{"compound": "baddeleyite-type HfO2", "system": "Y_Hf–Ta_Hf center, charge +1, spin 1/2, about C1 symmetry, nucleus: O with 1 Ta at 1.90 Å, 1 Hf at 2.18 Å and 1 Y at 2.21 Å, 2.88 Å from the atom with the most spin", "method": "HSE06", "isotropic ¹⁷O hyperfine coupling a [MHz]": -3.52, "axial ¹⁷O hyperfine coupling b (A∥ = a + 2b) [MHz]": -3.22, "quadrupole coupling eQVzz/h of ¹⁷O [MHz]": -0.90, "field-gradient asymmetry η": 0.89, "net spin on the atom (in its Voronoi cell) [electrons]": 0.017, "net s spin on the atom (in its PAW sphere) [electrons]": 0.001}